First-principles data

1. S at the (10-11)[1-210] symmetric tilt grain boundary in hcp Ru, one solute atom per 0.66 nm²: DFT (r2SCAN) (remark: not checked against measurements) free-surface segregation energy from a substitutional site in bulk Ru (negative if bound) (solute at its most stable site on either fracture surface) -5.23 eV